First-principles data

Crystal  Case  Method  Remark  Result
gaseous Ru(PhEt)(dmbd)  name: (2,3-dimethylbutadiene)(ethylbenzene)ruthenium  G0W0@ωB97X-D3(BJ)//ωB97X-D3(BJ)  not checked against measurements  ionisation energy of occupied level 25, counted from the highest, degenerate levels grouped 22.1 eV; ionisation energy of occupied level 26, counted from the highest, degenerate levels grouped 23.3 eV; ionisation energy of occupied level 27, counted from the highest, degenerate levels grouped 23.9 eV; ionisation energy of occupied level 28, counted from the highest, degenerate levels grouped 25.1 eV; ionisation energy of occupied level 29, counted from the highest, degenerate levels grouped 26.8 eV
gaseous ZrCl3(hfac)  name: trichloro(hexafluoroacetylacetonato)zirconium  G0W0@ωB97X-D3(BJ)//ωB97X-D3(BJ)  not checked against measurements  ionisation energy of occupied level 25, counted from the highest, degenerate levels grouped 24.5 eV; ionisation energy of occupied level 26, counted from the highest, degenerate levels grouped 24.6 eV; ionisation energy of occupied level 27, counted from the highest, degenerate levels grouped 24.7 eV; ionisation energy of occupied level 28, counted from the highest, degenerate levels grouped 25.0 eV; ionisation energy of occupied level 29, counted from the highest, degenerate levels grouped 26.6 eV; ionisation energy of occupied level 30, counted from the highest, degenerate levels grouped 33.8 eV
gaseous Ni(EtCp)  name: (ethylcyclopentadienyl)nickel  G0W0@ωB97X-D3(BJ)//ωB97X-D3(BJ)  not checked against measurements  ionisation energy of occupied level 25, counted from the highest, degenerate levels grouped 14.4 eV; ionisation energy of occupied level 26, counted from the highest, degenerate levels grouped 15.3 eV; ionisation energy of occupied level 27, counted from the highest, degenerate levels grouped 16.4 eV; ionisation energy of occupied level 28, counted from the highest, degenerate levels grouped 17.2 eV; ionisation energy of occupied level 29, counted from the highest, degenerate levels grouped 17.6 eV; ionisation energy of occupied level 30, counted from the highest, degenerate levels grouped 20.1 eV
gaseous Cr(CO)4(PMe3)  name: tetracarbonyl(trimethylphosphine)chromium  G0W0@ωB97X-D3(BJ)//ωB97X-D3(BJ)  not checked against measurements  ionisation energy of occupied level 25, counted from the highest, degenerate levels grouped 33.4 eV; ionisation energy of occupied level 26, counted from the highest, degenerate levels grouped 34.0 eV
gaseous Ga(NEt2)2  name: bis(diethylamido)gallium  G0W0@ωB97X-D3(BJ)//ωB97X-D3(BJ)  not checked against measurements  ionisation energy of occupied level 25, counted from the highest, degenerate levels grouped 24.2 eV; ionisation energy of occupied level 26, counted from the highest, degenerate levels grouped 24.2 eV; ionisation energy of occupied level 27, counted from the highest, degenerate levels grouped 24.3 eV; ionisation energy of occupied level 28, counted from the highest, degenerate levels grouped 24.3 eV; ionisation energy of occupied level 29, counted from the highest, degenerate levels grouped 25.1 eV; ionisation energy of occupied level 30, counted from the highest, degenerate levels grouped 25.2 eV